HfF⁻ formation by gas-phase elimination of atomic O from HfOF⁻ | ωB97M-V//ωB97X-D3(BJ) (remark: not checked against measurements) | E<sub>diss</sub> at 0 K: 8.97 eV
aqueous reaction CH3C(O)OOH + H16OSi10 (SMILES O[Si]12[SiH2][SiH]3[SiH2][SiH]([SiH2][SiH]([SiH2]3)[SiH2]1)[SiH2]2) → CH3COOH + H16O2Si10 (SMILES O[Si]12O[SiH2][SiH]3[SiH2][SiH]([SiH2][SiH]([SiH2]3)[SiH2]1)[SiH2]2), 1 mol dm⁻³ in pure water, undissociated forms, no explicit solvent | PBE0-D3(BJ)/SMD//B3LYP-D4 (remark: checked against only a few measurements) | ΔG<sub>rxn</sub> at 25 °C: -473.6 kJ mol⁻¹
5-atom Mo cluster on the bare RuAl(110) surface, unreacted adsorbed state | RPBE (remark: the same calculation in r2SCAN+rVV10 missed its lab check) | energy of the heaped or upright form less the flat-lying form: 0.46 eV
CHCHCHC* decomposition to CHCHC* and CH* over the Si-terminated (210) facet of HfSi (lattice parameters ordered b < c < a) | optB88-vdW//rev-vdW-DF2 (remark: the same calculation in rev-vdW-DF2 missed its lab check) | E<sub>a</sub> from the adsorbed reactant: 1.28 eV
Ir(111) (clean surface), C atom (in CO; bonded to O, and to Ir of the surface; one of 2 alike) of reacted Cr(CO)6 (split into C4CrO4 (on Ir) and 2 × CO (on Ir)), coverage 0.98 × 10¹⁴ cm⁻² | PBEsol ΔSCF on r2SCAN+rVV10 geometries (remark: not checked against measurements; other products may be lower) | XPS chemical shift of C 1s vs. C bonded to O and Cr in the free Cr(CO)<sub>6</sub> molecule, corrected by adding the adsorbate-free surface's work function: -1.77 eV
otherwise clean (2×1)-Si(001) with a lone Ga atom right below the active site, reaction Cl* + H* → HCl(g) (recombinative desorption) at the two atoms of one dimer (Si-Cl and Si-H), surface cell area 2.36 nm² | HSE06-D3(BJ)//r2SCAN+rVV10 (remark: r2SCAN+rVV10 missed its lab check on barriers; a lower path may exist; no saddle was found) | ΔE‡: 2.76 eV
reaction RhF6(g) + (CH3)3CNH2(g) → Rh(s) + CH3CCH(g) + HCN(g) + 6 HF(g) | rev-vdW-DF2 (remark: this method missed its lab check, putting depositions too far uphill) | reaction energy without zero-point or thermal corrections: -1.85 eV | reaction free energy ΔG(T = 200 °C, p<sub>i</sub> = 1 bar for each gas): -6.53 eV | reaction free energy ΔG(T = 300 °C, p<sub>i</sub> = 1 bar for each gas): -7.42 eV | reaction free energy ΔG(T = 400 °C, p<sub>i</sub> = 1 bar for each gas): -8.31 eV
the reaction CH3NH* → CH2NH* + H* on Sc/Si-terminated ScSi(010) (axes c < a < b) | r2SCAN+rVV10//rev-vdW-DF2 (remark: not checked against measurements) | reaction energy for separately adsorbed reactants and products: 0.63 eV
diamond (C), B<sub>C</sub>, 1E20 defects/cc, defect charge -1, free-carrier scattering off | r2SCAN + T-matrix and Boltzmann transport (remark: this method missed its lab check on dopants that give free carriers) | average phonon-defect scattering rate at 4 THz: 0.0055 ns⁻¹ | average phonon-defect scattering rate at 6 THz: 0.029 ns⁻¹ | average phonon-defect scattering rate at 8 THz: 0.094 ns⁻¹ | average phonon-defect scattering rate at 12 THz: 0.57 ns⁻¹ | average phonon-defect scattering rate at 16 THz: 3.7 ns⁻¹ | average phonon-defect scattering rate at 24 THz: 8.4 ns⁻¹
gaseous SiH(OEt)⁺, doublet, cation of: ethoxohydridosilicon | ωB97X-D3(BJ) | Si partial atomic charge (Hirshfeld): 0.79 e | partial charge (Hirshfeld) of the lone H on central Si: 0.05 e | Hirshfeld partial charge of the ethoxo group: 0.16 e | Si Hirshfeld spin population: 0.69 | unpaired spin population on the terminal H of the central Si from Hirshfeld analysis: 0.17 | Hirshfeld spin population of the ethoxide ligand: 0.14
gas-phase reaction TeMe(iPr) → TeMe + iPr | ωB97M-V//PBE0-D3(BJ) (remark: spin-orbit coupling is treated only roughly) | bond dissociation enthalpy (BDE) at 298 K: 197.7 kJ mol⁻¹ | Gibbs free energy of reaction at 298 K and 1 bar: 146 kJ mol⁻¹ | Gibbs free energy of reaction at 500 K and 1 bar: 111 kJ mol⁻¹ | Gibbs free energy of reaction at 700 K and 1 bar: 76 kJ mol⁻¹
GaN(0001) with 75% OH and 25% H<sub>2</sub>O on the top-layer Ga sites, surface O atom (bonded to H and Ga; accepting an H bond from O; level with the surface's top heavy atom; one of 9 alike) | r2SCAN ΔSCF on r2SCAN+rVV10 geometries (remark: its lab check passed, but had no case like this; the slab has an unscreened polarization field; the surface is metastable, as it has a lower form) | O 1s ionization potential (IP, relative to vacuum, aligned to one experimental line): 536.27 eV
cyclo[CH(SiI2)CHCHCHCH] adsorbed on Si/Ti-terminated Ti5Si3(0001) | RPBE//rev-vdW-DF2 (remark: the same calculation in rev-vdW-DF2 missed its lab check; the surface itself rearranges; its magnetic state may differ from rev-vdW-DF2's; the program warned about an electronic state) | formation energy relative to HI(g), SiH<sub>4</sub>(g), CH<sub>4</sub>(g) and H<sub>2</sub>(g): 4.11 eV
HfSiO4 (space group I41/amd), vacancy of O next to a vacancy of Si, in its lowest form at each charge | HSE06 (remark: the supercell may bias an open shell's anisotropy; not checked against measurements) | lowest principal value of the elastic dipole tensor for q = -3, E<sub>F</sub> = E<sub>VBM</sub> (positive = expansive): 9.9 eV | intermediate principal value of the elastic dipole tensor (positive = expansive) for charge state -3, Fermi level at the VBM: 10.7 eV | P<sub>max</sub>(q = -3, E<sub>F</sub> = E<sub>VBM</sub>), largest eigenvalue of the elastic dipole tensor (positive = expansion): 20.1 eV
isolated neutral Sr–Lu atom pair, lowest-energy electronic solution found, vs. two non-interacting atoms | scalar-relativistic LDA (remark: not checked against measurements) | interaction potential at an internuclear distance of 0.35 Å: 9147.6 eV | interaction potential at an internuclear distance of 0.4 Å: 6249.6 eV | interaction potential at an internuclear distance of 0.45 Å: 4404.9 eV | interaction potential at an internuclear distance of 0.5 Å: 3155.7 eV | interaction potential at an internuclear distance of 0.6 Å: 1646.8 eV | interaction potential at an internuclear distance of 0.7 Å: 924.1 eV
one Fe atom on free-standing pristine monolayer 1T-PtSe2 | r2SCAN+rVV10 (remark: not checked against measurements; may not be converged; a trap on the path costs more to leave) | through-sheet diffusion barrier from where the atom lands: 0.12 eV
Ge–Ge bond cleavage in Ge(SiH<sub>3</sub>)<sub>2</sub>(OH)-GeH<sub>3</sub> (SiGe cluster model) by H2O in aqueous solution, in neat water with 3 additional explicit waters, associative route | ωB97M-V/SMD//B3LYP-D4 (remark: this method missed its lab check) | electronic complexation energy (reactant complex minus separated reactants): -34.4 kJ mol⁻¹ | relative electronic energy of TS1 (Ge–O formation and H transfer, separated reactants set to zero): 87.5 kJ mol⁻¹ | relative electronic energy of the first intermediate (adduct, separated reactants = 0): 87.0 kJ mol⁻¹ | ΔE‡_elec (separated reactants → TS2, Ge–Ge bond rupture): 96.9 kJ mol⁻¹ | electronic energy of IM2 (bond cleaved, new group attached to the centre) with respect to the isolated reactants: 90.9 kJ mol⁻¹ | ΔE(TS3, H transfer) relative to isolated reactants: 103.1 kJ mol⁻¹
Ga-substituted Al<sub>0.67</sub>Sc<sub>0.33</sub>N in the layered hexagonal phase, kept flat, with Ga at 8.33% cation-site occupancy, epitaxially strained to the (0001) plane of the wurtzite phase at +1% biaxial strain, single Al<sub>28</sub>Sc<sub>16</sub>Ga<sub>4</sub>N<sub>48</sub> SQS | PBEsol (remark: not checked against measurements) | a-axis lattice parameter: 3.304 Å | cell length c: 4.457 Å
AlMo<sub>3</sub> (space group Pm-3n, cubic), Co<sub>Al</sub> | r2SCAN (remark: not checked against measurements) | ΔE<sub>f</sub> relative to the most stable Co site (Mo-rich limit set by E<sub>f</sub> = 0 for a native defect): 0.00 eV | ΔE<sub>f</sub> relative to the most stable Co site (Al-rich limit set by E<sub>f</sub> = 0 for a native defect): 1.18 eV | ΔE<sub>f</sub> relative to the most stable Co site (midpoint chemical potentials): 0.00 eV
reaction AlH(N(CH3)2)2* → Al(N(CH3)2)2* + H* on Al/Co-terminated CoAl(110) | r2SCAN+rVV10//rev-vdW-DF2 (remark: this method puts whole depositions too far uphill; the slab's lower magnetic state isn't used) | reaction energy for separately adsorbed reactants and products: 0.11 eV
CH2OH adsorbed on Al/Ni-terminated NiAl(110) | rev-vdW-DF2 (remark: this method missed its lab check) | reaction energy to form it from the gases CH<sub>4</sub>, H<sub>2</sub>O and H<sub>2</sub>: 1.30 eV
Ruddlesden-Popper phase Ca<sub>3</sub>Zr<sub>2</sub>O<sub>7</sub>, unstressed polar Cmc2₁ phase, ideal Ruddlesden-Popper axes with a ≤ b | r2SCAN+rVV10 (remark: this method missed its lab check) | soft-mode frequency ω<sub>s</sub> in the a direction: 195 cm⁻¹ | soft phonon frequency for polarization along b: 195 cm⁻¹ | soft-mode frequency along the c axis: 95 cm⁻¹ | Δε<sub>soft</sub>/ε<sub>ion</sub> along a: 0.13 | soft-mode fraction of the ionic dielectric constant along b: 0.13 | soft-mode fraction of the ionic dielectric constant along c: 0.14
charge-compensated Mg-doped tetragonal ZrO<sub>2</sub> (P42/nmc) with Mg on 3.12% of cation sites and vacancies on 1.56% of O sites, epitaxial constraint: polar phase (111), biaxial strain 0%, orientation of lowest energy for this phase, 1 SQS, Zr<sub>31</sub>MgO<sub>63</sub> | r2SCAN+rVV10 (remark: this method missed its lab check) | energy referenced to the polar Pca21 film: 16.3 meV per formula unit
originally bare (010) face of alpha-MoO<sub>3</sub> with 5.4 oxygen atoms removed per square nanometer and 2 F put in place of each, reaction O(surface) + F2(g) → 2 F(surface) + 1/2 O2(g), surface unit cell of 1.29 nm² | HSE06//r2SCAN+rVV10 (remark: not checked against measurements; a rebuilt layer, which a real surface needn't reach; the slab may be too thin) | average ΔE of reaction over the coverage range from zero to the present coverage: -3.52 eV